First-principles data

According to r²SCAN, an O vacancy with added H and F near the interface of orthorhombic Hf0.5Zr0.5O2(100) on amorphous SiO2 (d = 0.3 Å from interface 1, in the o-Hf0.5Zr0.5O2 region) (remark: one site in one model; shallow levels aren't counted) has a most stable charge state for E_F at the valence band maximum of orthorhombic Hf0.5Zr0.5O2 of 2 e and a stable charge state with the Fermi level at the CBM of orthorhombic Hf0.5Zr0.5O2 of -2 e.